Computed values

HSE06+SOC run on InSe₃ (space group P1, triclinic), electrons finished: (PF/τ)_max (300 K) = 5.3 ×10¹⁰ W/(m K² s), (PF/τ)_max (600 K) = 14 ×10¹⁰ W/(m K² s), (PF/τ)_max (900 K) = 23 ×10¹⁰ W/(m K² s)
HSE06+SOC run on PbAs₂O₆ (space group P-31m, trigonal), holes finished: (PF/τ)_max (300 K) = 7.2 ×10¹⁰ W/(m K² s), (PF/τ)_max (600 K) = 26 ×10¹⁰ W/(m K² s), (PF/τ)_max (900 K) = 53 ×10¹⁰ W/(m K² s)